Calculations on a (010) surface slab of Fe₂C (thickness t ≈ 10 Å) with GGA-PBEsol yield an electronic DOS in a window of about ±0.2 eV centered on the Fermi energy of 0.874 states/eV per atom, a spin polarization P close to the Fermi level of -31.98 % and a highest spin moment of any atom of 2.498 μ_B.
Calculations on TiCuNi4 (R3m) with LDA yield an electronic DOS in a window of about ±0.4 eV centered on the Fermi energy of 1.050 states/eV per atom and an excess enthalpy over a mechanical mixture of F-43m TiCu₅ and F-43m TiNi₅ of 0.994 meV atom⁻¹.